Simulation summary

Compound, Symmetry, Case, Theory, Remark, Result, experimental value
Na6AsPS8, Pm, [001] axis strained uniaxially by +1%, DFT-r2SCAN, -, computed electronic band gap 2.56 eV, -
CdSbS2Cl, C2/m, -, HSE12, -, computed electronic band gap 2.60 eV, -
CuNb2O6, C2/m, -, DFT-HSE06, not the ground state, ΔHf -2.26 eV/atom, -
Ga2ZnS4, P-3m1, -, HSE06+D3, -, a-axis length 3.688 angstrom; lattice parameter c 24.49 angstrom; ρ 3.834 g/cc; avg. NN distance rNN 2.281 angstrom; minimum first-shell distance around Ga 2.189 angstrom; d_max from Ga to its first coordination shell 2.617 angstrom, Ga2ZnS4 (defect chalcopyrite or defect stannite): density 3.7 g/cm³ (298 K)
Al3PdRh2Hf3, P-62m, "(0001) biaxial strain, ε = -2%", DFT-r2SCAN, -, strain perpendicular to the (0001) plane 2.976 %, -
BiIrO4, C2/c, -, DFT-PBEsol, -, volume per atom 12.1 Å³ per atom, -
NiRuDy, Imma, "-3.6% (100) biaxial strain, out-of-plane dimension fixed", DFT-PBEsol, "doubtful: the cells may be in different spin or electronic states, so their differences needn't come from the stated change", total magnetic moment per atom 1.64 μB per atom, -
Zn2Ni2Co2ZrHf, P-4m2, -, DFT-HSE06, -, DOS near EF (about ±0.2 eV) 0.467 states/eV per atom, -
AgSrAs, Immm, -, DFT-PBEsol, -, computed electronic band gap 0.00 eV, -
Nb2O5, C2/m, +1.5% [001]/[010] shear strain, DFT-r2SCAN, -, computed electronic band gap 2.98 eV, "unstrained Nb2O5 (orthorhombic, Pbam): band gap 3.5 eV"
Zn5Sc6Si, Cmmm, -, DFT-r2SCAN, "doubtful: the average over energy may be far from the value at the Fermi level itself, and can even change the other way", DOS near EF (about ±0.4 eV) 0.635 states/eV per atom, -
LaClAt2, R3m, -, DSH, -, computed smallest valence-to-conduction band gap at the same k-point 3.536 eV, -
monoclinic AlNbO4, C2/m, +1.6% uniaxial strain along [010], PBE0@PBE, -, computed smallest valence-to-conduction band gap at the same k-point 6.442 eV, -
Sn2Cu2YCa, P-3m1, -, DFT-HSE06, -, volume per atom 22.8 Å³ per atom, -
Pd3MnFe4, P4/mmm, -, DFT-r2SCAN, -, volume per atom 13.6 Å³ per atom, -
GaSb3S3Te3, Pm, -, rMS-RPBEl, -, computed electronic band gap 0.00 eV, -